Simulation summary

According to HSE06, Ta on Zr's site in monoclinic ZrO2 (space group P21/c) (charge 0, spin 1/2, about C1 symmetry, nucleus: Zr with 7 O at 2.05 to 2.28 Å, 3.44 Å from the atom with the most spin) has a spin density integrated over the atom's Voronoi cell of 0.012 electrons, a PAW-sphere s spin population of the atom of 0.003 electrons and an integrated d spin density inside the atomic PAW sphere of 0.009 electrons. According to r2SCAN on HSE06 geometries, the Cd_{Ga}-Mn_{Ga} associate in GaN (charge +1, spin 1, about Cs symmetry, nucleus: Mn with 4 N at 1.74 to 1.83 Å, part of the defect and with the most spin) (remark: not checked against measurements) has a ⁵⁵Mn quadrupole coupling constant CQ of 14.6 MHz. At the r2SCAN level, Be on Ga's site next to C on O's site in β-Ga2O3 (space group C2/m) (charge +1, on the O site with 3 Ga at 1.84 to 1.94 Å and the Ga site with 4 O at 1.84 to 1.87 Å) (remark: such values missed their lab check, which had only other elements) shows a Ga 2p initial-state CLS (binding-energy scale, perfect-crystal reference) of one atom at a distance of 2.3 Å from the defect centre of 0.21 eV, a Ga 2p initial-state CLS (binding-energy scale, perfect-crystal reference) of one atom at a distance of 2.9 Å from the defect centre of 0.82 eV, a Ga 2p initial-state CLS (binding-energy scale, perfect-crystal reference) of one atom at a distance of 3.5 Å from the defect centre of 0.27 eV, a Ga 2p initial-state CLS (binding-energy scale, perfect-crystal reference) of one atom at a distance of 3.8 Å from the defect centre of 0.12 eV and a Ga 2p initial-state CLS (binding-energy scale, perfect-crystal reference) of one atom at a distance of 4.0 Å from the defect centre of 0.77 eV. According to r2SCAN-D4/SMD//B3LYP-D4, the aqueous cleavage of the Si-O bond of Si(OH)2-O in the ring Si(OH)2O(SiH2O)4 (a cluster model of SiO2) by F⁻ with NH4⁺ (3 further explicit waters, etchant at 1 mol/L, its parts already together, associative path) (remark: this method missed its lab check) has a ΔGRC relative to isolated reactants (T = 25 °C) of -3.2 kJ mol⁻¹, an activation free energy from the separated reactants to the first transition state (Si–F bond formation) at 25 °C of 31.7 kJ mol⁻¹, a Gibbs free energy of the intermediate (adduct) relative to the separated reactants at 25 °C of 13.7 kJ mol⁻¹, a relative free energy of TS2 at 25 °C (Si-O cleavage, separated reactants taken as zero) of 49.3 kJ mol⁻¹ and a ΔGPC relative to isolated reactants (T = 25 °C) of 16.9 kJ mol⁻¹. According to HSE06 on r2SCAN+rVV10 geometries, non-polar orthorhombic (Pbcn) Hf0.5Zr0.5O2 with S on 6.25% of the anion sites (stress-free, one quasi-random Hf16Zr16O60S4 cell) (remark: not checked against measurements) has a theoretical band gap (counting any defect levels) of 4.47 eV. At the LAK on r2SCAN geometries level, an O atom (bonded to 4 Zn; 4.00 Å from the defect) at an O vacancy holding one H (charge +1; as H on metal; the missing O was bonded to 5 Zn; nearest metals Zn at 1.9 Å, Zn at 2.3 Å, Zn at 2.3 Å, Zn at 2.4 Å and Zn at 2.7 Å) in amorphous Ga-Zn oxide (Ga:Zn = 1:5) (remark: such values missed their lab check; a learned potential made the glass) shows a ¹⁷O QCC (C_Q) of 1.76 MHz. According to PBEsol ΔSCF on r2SCAN+rVV10 geometries, a surface O atom (bonded to 2 Zn, and to Sn of the adsorbate; 0.2 Å above the adsorbate-free surface's top heavy atom) beside the adsorbed product of the step O-SnMe3* + H2O → O-SnMe2(OH)* + CH4 (earlier: SnMe4 binds at O-H and loses Me as CH4) on hydroxylated wurtzite ZnO(0001) surface with 5.6 OH per nm² in bridge sites (coverage 0.92 per nm²) (remark: its lab check passed, but had no case like this; the slab has an unscreened polarization field; the slab's own field lowers the top's lines by roughly 0.2 eV against the substrate's; the product may have lower forms) has a binding energy Eb of the oxygen 1s level with respect to the vacuum level of the surface without adsorbates (calibrated to one measured line) of 533.33 eV and a XPS chemical shift of O 1s from the substrate component of -0.19 eV. According to r2SCAN, an O atom (bonded to 1 In and 2 Ga; 2.64 Å from the defect) at an O vacancy (charge 0; the missing O was bonded to 2 Ga and 1 Zn; nearest metals Ga at 0.9 Å, Ga at 2.0 Å, Zn at 2.2 Å, Zn at 2.9 Å and Ga at 3.2 Å) in amorphous In-Ga-Zn oxide (In:Ga:Zn = 2:3:1) (remark: such values missed their lab check; a learned potential made the glass; includes a lasting rearrangement of the glass) has a ¹⁷O QCC (C_Q) of -4.85 MHz and an asymmetry ηQ of the quadrupole coupling tensor of 0.81. According to HSE06 ΔSCF on r2SCAN+rVV10 geometries, a surface C atom (bonded to 3 Si, and to Hf of the adsorbate; level with the adsorbate-free surface's top heavy atom) beside intact adsorbed Hf(NMe2)4 on clean 4H-SiC (11-20) (coverage 0.93 per nm²) (remark: its lab check passed, but had no case like this; partly dissociated, with a bond stretched by over 18%) has a binding energy Eb of the carbon 1s level with respect to the vacuum level of the surface without adsorbates (calibrated to one measured line) of 288.04 eV and a XPS chemical shift of C 1s from the substrate component of 0.14 eV. At the rev-vdW-DF2 level, the reaction Ni(iPr-amd)2* → Ni(CH3CH(CH2)NC(CH3)NCH(CH3)CH3)(iPr-amd)* + H* on Ni/Si-terminated NiSi(010) (axes b < a < c) (iPr-amd: N,N'-diisopropylacetamidinate) (remark: this method puts whole depositions too far uphill; the surface itself rearranges) shows a ΔrE for separately adsorbed species of -1.53 eV. At the rev-vdW-DF2 level, the band of the twist of NH2 bonded to Hf and Si (the higher in wavenumber of 2 such; one mode per cell) at the reacting site after the step N-H* + HfCl4 → N-HfCl3* + HCl on (101) facet of SiO2 (α-cristobalite) terminated by NH2 at an areal density of 4.9 nm⁻² (1.6 nm² cell) (remark: not checked against measurements; one of several forms of this termination; the product may have lower forms) shows an absolute IR intensity A per cell (E-field perpendicular to the surface) of 6.2 km/mol. At the r2SCAN level, an In atom (bonded to 6 O; 2.80 Å from the defect) at interstitial H (charge +1; as a hydroxyl; nearest metals Zn at 2.4 Å, In at 2.6 Å, In at 2.8 Å, In at 2.8 Å and In at 3.4 Å) in non-crystalline In-Zn oxide of metal composition In:Zn = 2:1 (remark: such values missed their lab check, which had only other elements; a learned potential made the glass; includes a lasting rearrangement of the glass) shows a nuclear quadrupole interaction constant C_Q(¹¹⁵In) of -262 MHz and an asymmetry ηQ of the quadrupole coupling tensor of 0.76. At the PBEsol level, a 5-atom Ru cluster on β-Si3N4(10-10) with 4.5 NH2 and 4.5 NH per nm² (unreacted with the surface) (remark: the same calculation in r2SCAN+rVV10 missed its lab check; may include a change of the surface itself; an atom lies within the surface; rests on an intact structure that is metastable against reacting with the surface; the flat form isn't level) shows an energy of the heaped or upright form relative to the flat-lying form of -1.55 eV. According to r2SCAN ΔSCF, an O atom (neighbours In at 2.11 Å (which has 5 O), In at 2.14 Å (5 O), In at 2.25 Å (5 O), In at 2.55 Å (5 O); 2.35 Å from the defect) at an O vacancy (charge +2; the missing O was bonded to 3 In; nearest metals In at 2.2 Å, In at 2.3 Å, In at 2.4 Å, Ga at 3.6 Å and Ga at 3.8 Å) in non-crystalline In-Ga oxide of metal composition In:Ga = 3:1 (remark: not checked against measurements; a learned potential made the glass; includes a lasting rearrangement of the glass; without the cell's charged background, about 0.2 eV higher per unit of positive charge) has an oxygen 1s core-level binding energy minus its mean value in the film without defects of 0.69 eV. According to HSE06-D3(BJ) on r2SCAN+rVV10 geometries, one H atom on free-standing monolayer 1H-WSe2 with two Se vacancies, one in each face and as close as they can be (remark: barely checked against measurements) has an adsorption energy at the most favorable site (isolated-atom reference, positive if exothermic) of 2.60 eV and an adsorption energy referenced to ½ H2, at the deepest site of -0.34 eV. At the rev-vdW-DF2 level, the band of the antisymmetric C-H stretch of CH3 bonded to N (2 modes per cell) at the reacting site after the step NMe2* → MeN=CH2* + H* (earlier: NMe2 is adsorbed alone) on clean (110) surface of molybdenum (1.1 nm² cell) (remark: such values missed their lab check in r2SCAN+rVV10; the product may have lower forms) shows a mean harmonic wavenumber weighted by IR intensity of 2985 cm⁻¹. According to r2SCAN with a full core hole, an O atom (of a hydroxyl; neighbours Ga at 1.96 Å (which has 5 O), In at 2.15 Å (6 O); H at 0.995 Å; 1.0 Å from the defect) at interstitial H (charge +1; as a hydroxyl; nearest metals Ga at 2.4 Å, Ga at 2.5 Å, In at 2.5 Å, Ga at 2.8 Å and Ga at 2.9 Å) in non-crystalline In-Ga oxide of metal composition In:Ga = 1:5 (1 eV broadening, energy scale calibrated to ZnO's measured peak) (remark: such values missed their lab check; a learned potential made the glass) has a leading-edge position of the O K-edge XAS at σ_abs = 0.25 Mb of 533.89 eV, an intensity-weighted mean energy of the O K-edge absorption (528–548 eV) of 539.73 eV, an energy position of peak 1 of 4 in the O K-edge X-ray absorption near-edge structure of 535.2 eV, an O K-edge NEXAFS peak energy (2nd peak out of 4) of 538.6 eV, an O K-edge photoabsorption peak location (no. 3 of 4) of 540.5 eV and an O K-edge NEXAFS peak position (4th of 4) of 543.7 eV. At the PBEsol on rescaled r2SCAN geometries level, the Mn_Cu + O_i defect complex in Cu (space group Fm-3m, #225) (108-site supercell, 1.90 Å apart, sharing 4 host neighbours, O beside 5 Cu) (remark: not checked against measurements) shows an Eb (positive if bound) of 0.531 eV. At the r2SCAN+rVV10 level, initially bare GaAs(110), after adsorbing 8.9 H per nm² (1.35 nm² cell) (remark: from a provisional projection) shows a pre-modification mean ICOHP of the back bonds to As that survive, at surface Ga that becomes bonded to 1 added H of -5.45 eV and a back-bond strength as mean ICOHP after modification, intact Ga–As bonds of surface Ga bonded to 1 added H of -4.84 eV. At the harmonic transition-state theory on r2SCAN+rVV10//rev-vdW-DF2 level, the dissociation of adsorbed Al(CH3)2Cl into adsorbed Al(CH3)2 and adsorbed Cl on the Al-terminated (110) surface of Al3Ti precovered with 10.0 Cl per nm² (1.4 nm² cell) (remark: the same calculation in rev-vdW-DF2 missed its lab check on clean surfaces' barriers; the surface itself rearranges; counts from the reactant's rearranged layer; may include a further rebuilding of the surface; may be too fast, as any rise to the separated fragments isn't counted) shows a decadic logarithm of the reactive sticking coefficient at 300 °C in the absence of blocking by the layer of -31.3. At the HSE06 on r2SCAN+rVV10 geometries level, planar-constrained hexagonal h-ZnO with 8.33% of the cations replaced by Cd (clamped to the wurtzite phase's (0001) plane at +3% biaxial strain, one quasi-random Zn44Cd4O48 cell) (remark: not checked against measurements) shows a top of the valence band relative to that in the wurtzite film after aligning at the anion sites of 0.08 eV and an energy of the lowest unoccupied state measured from the wurtzite film's, with the anions as the common reference of 0.33 eV. According to HISS, Pb on Zn's site in zinc-blende ZnS (space group F-43m) (net spin 0 μB at charge +2 and 1 μB at charge +1) (remark: from an extrapolated curve; such barriers missed their lab check, and real ones can be far lower) has a classical barrier to electron trapping by the defect in charge state +2, from configuration-coordinate curves of 1.84 eV. According to HSE06, an O vacancy near the interface of SiO2 on Si3N4 (model 2) (4.2 Å into the amorphous SiO2 from interface 1, at a site bonded to 2 Si) (remark: one site in one model; a metastable level; this method missed its lab check) has a thermodynamic charge-state transition energy (+2/+1) measured from the valence band top of amorphous Si3N4 of 1.22 eV, a trap depth below the conduction band of amorphous Si3N4, +2/+1 transition of 3.22 eV, a thermodynamic charge-state transition energy (+2/+1) measured from the valence band top of amorphous SiO2 of 3.92 eV and a trap depth below the conduction band of amorphous SiO2, +2/+1 transition of 3.55 eV. At the PBEsol level, Al4 cluster adsorbed on clean RuO2(110) (lowest flat-lying form) (remark: the slab's magnetism may be an artefact) shows a minimum Al–Al distance within the cluster of 2.63 Å, a shortest distance to a surface O atom of 1.75 Å, a cluster net charge from Bader analysis of 6.30 e, a cluster-projected net spin moment, Hirshfeld scheme of 0.0 Bohr magnetons and a binding energy of the cluster to the surface, relative to the free cluster in the same frozen geometry (positive if bound) of 14.09 eV.